First-principles data

Compound & Symmetry & Theory & Result \\
\hline
iron(II) dihydrogen diphosphate & C2/c, #15 & r2SCAN+U & rms atomic displacement of iron per Cartesian direction at 0 K 0.044 Å; rms atomic displacement of hydrogen per Cartesian direction at 0 K 0.123 Å; rms atomic displacement of phosphorus per Cartesian direction at 0 K 0.042 Å; rms atomic displacement of oxygen per Cartesian direction at 0 K 0.061 Å \\
ordered Mg0.75Zn0.25O & P-43m, #215 & r2SCAN & rms atomic displacement of magnesium per Cartesian direction at 0 K 0.049 Å; rms atomic displacement of zinc per Cartesian direction at 0 K 0.042 Å; rms atomic displacement of oxygen per Cartesian direction at 0 K 0.054 Å \\